Computed values

With DFT (r2SCAN), we obtain for tetragonal TaNiIrGa (I-4m2) a n(Ta 5d) per atom summed over filled states of 4.0, an occupied Ta 5d band center relative to the Fermi level of -3.47 eV, a n(Ni 3d) per atom summed over filled states of 8.8, an occupied Ni 3d band center relative to the Fermi level of -2.45 eV, a n(Ir 5d) per atom summed over filled states of 7.9 and an occupied Ir 5d band center relative to the Fermi level of -3.72 eV.

Calculations on cubic RhPtAgSn (F-43m) with DFT (r2SCAN) yield a n(Sn 5s) per atom summed over filled states of 1.4, an occupied Sn 5s band center relative to the Fermi level of -8.67 eV, a n(Sn 5p) per atom summed over filled states of 2.7 and an occupied Sn 5p band center relative to the Fermi level of -4.51 eV.

Calculations on monoclinic C4H6CdO2S4 (C2/c) with r2SCAN+rVV10 yield a n(O 2p) per atom summed over filled states of 4.0, an occupied O 2p band centre relative to the VBM of -5.58 eV, a n(S 3p) per atom summed over filled states of 4.4 and an occupied S 3p band centre relative to the VBM of -2.33 eV.

Calculations on monoclinic AgNiP4O12 (C2/c) with r2SCAN+U yield a n(O 2p) per atom summed over filled states of 5.0 and an occupied O 2p band centre relative to the VBM of -3.49 eV.

Calculations on trigonal Rb3Bi2Br3Cl6 (P321) with r2SCAN+rVV10 yield a n(Rb 4p) per atom summed over filled states of 6.0, an occupied Rb 4p band centre relative to the VBM of -9.85 eV, a n(Bi 6s) per atom summed over filled states of 2.0, an occupied Bi 6s band centre relative to the VBM of -9.30 eV, a n(Bi 6p) per atom summed over filled states of 1.9 and a n(Br 4p) per atom summed over filled states of 5.5.

Calculations on Ru2Rh (Cm) with DFT (r2SCAN) yield a n(Ru 4d) per atom summed over filled states of 7.1, an occupied Ru 4d band center relative to the Fermi level of -3.29 eV, a n(Rh 4d) per atom summed over filled states of 8.1 and an occupied Rh 4d band center relative to the Fermi level of -3.54 eV.

Calculations on trigonal SrIn6Sn2 (P-3m1) with DFT (r2SCAN) yield a n(In 5s) per atom summed over filled states of 1.3, an occupied In 5s band center relative to the Fermi level of -4.74 eV, a n(In 5p) per atom summed over filled states of 1.8, an occupied In 5p band center relative to the Fermi level of -3.48 eV, a n(Sn 5s) per atom summed over filled states of 1.5 and an occupied Sn 5s band center relative to the Fermi level of -6.97 eV.

Calculations on Sc4AuCBi (Cmcm) with DFT (r2SCAN) yield a n(Sc 3d) per atom summed over filled states of 1.8, an occupied Sc 3d band center relative to the Fermi level of -2.14 eV, a n(Au 5d) per atom summed over filled states of 9.6, an occupied Au 5d band center relative to the Fermi level of -4.79 eV, a n(C 2p) per atom summed over filled states of 3.5 and an occupied C 2p band center relative to the Fermi level of -2.65 eV.

With DFT (r2SCAN), we obtain for orthorhombic CaAg5Zn2 (Immm) a n(Ag 4d) per atom summed over filled states of 9.9, an occupied Ag 4d band center relative to the Fermi level of -4.98 eV, a n(Zn 3d) per atom summed over filled states of 10 and an occupied Zn 3d band center relative to the Fermi level of -7.68 eV.

With DFT (r2SCAN), we obtain for monoclinic Sr2Pd3Sb2 (C2/m) a n(Pd 4d) per atom summed over filled states of 9.5, an occupied Pd 4d band center relative to the Fermi level of -2.95 eV, a n(Sb 5s) per atom summed over filled states of 1.7, an occupied Sb 5s band center relative to the Fermi level of -9.83 eV, a n(Sb 5p) per atom summed over filled states of 3.9 and an occupied Sb 5p band center relative to the Fermi level of -3.23 eV.

With DFT (r2SCAN), we obtain for Sc2SiO5 (I41/amd) a n(Sc 3d) per atom summed over filled states of 1.1, an occupied Sc 3d band centre relative to the VBM of -2.61 eV, a n(Si 3p) per atom summed over filled states of 0.9, an occupied Si 3p band centre relative to the VBM of -3.81 eV, a n(O 2p) per atom summed over filled states of 5.1 and an occupied O 2p band centre relative to the VBM of -2.13 eV.

Calculations on cuprosklodowskite (CuU2Si2O10(OH)2·6H2O) with r2SCAN+U yield a n(Cu 3d) per atom summed over filled states of 9.2, an occupied Cu 3d band centre relative to the VBM of -3.15 eV, a n(U 6d) per atom summed over filled states of 1.7, an occupied U 6d band centre relative to the VBM of -3.17 eV, a n(U 5f) per atom summed over filled states of 2.5 and an occupied U 5f band centre relative to the VBM of -1.71 eV.

Calculations on rock-salt PrN (Fm-3m) with DFT (r2SCAN) yield a n(Pr 5d) per atom summed over filled states of 1.6, an occupied Pr 5d band centre relative to the VBM of -1.67 eV, a n(N 2p) per atom summed over filled states of 4.1 and an occupied N 2p band centre relative to the VBM of -1.44 eV.

Calculations on monoclinic In7Sn3Bi2 (P2/m) with DFT (r2SCAN) yield a n(In 5s) per atom summed over filled states of 1.3, an occupied In 5s band center relative to the Fermi level of -4.75 eV, a n(In 5p) per atom summed over filled states of 1.7, an occupied In 5p band center relative to the Fermi level of -3.49 eV, a n(Sn 5s) per atom summed over filled states of 1.6 and an occupied Sn 5s band center relative to the Fermi level of -6.60 eV.

Calculations on monoclinic BaAm(PO4)2 (C2/c) with DFT (r2SCAN) yield a n(P 3p) per atom summed over filled states of 1.0, an occupied P 3p band centre relative to the VBM of -5.20 eV, a n(O 2p) per atom summed over filled states of 5.0 and an occupied O 2p band centre relative to the VBM of -2.86 eV.

Calculations on Ag2Sn2Bi (P4/mbm) with DFT (r2SCAN) yield a n(Ag 4d) per atom summed over filled states of 9.8, an occupied Ag 4d band center relative to the Fermi level of -5.22 eV, a n(Sn 5s) per atom summed over filled states of 1.8, an occupied Sn 5s band center relative to the Fermi level of -6.81 eV, a n(Sn 5p) per atom summed over filled states of 2.6 and an occupied Sn 5p band center relative to the Fermi level of -3.22 eV.